DFT results

*MoO2Cl2 → *MoO2Cl + *Cl on Mo(321) predosed with boron to 16.2 atoms nm⁻², 1.11 nm² surface supercell by RPBE//rev-vdW-DF2 (remark: the barrier may be far too high, as the path may not begin at the reactant's lowest pose; the search may have missed a lower arrangement of the layer) -> energy of the activated complex relative to the reactant in the gas phase -1.17 eV
hexagonal WC in P-6m2, WC-type, uniaxial compression along [0001], other stress components relaxed by PBEsol -> true stress in compression at 12% strain 147.9 GPa, true stress in compression at 14% strain 179.7 GPa, true stress in compression at 16% strain 211.2 GPa, true stress in compression at 18% strain 233.2 GPa, true stress in compression at 19% strain 230.1 GPa, true stress in compression at 20% strain 224.1 GPa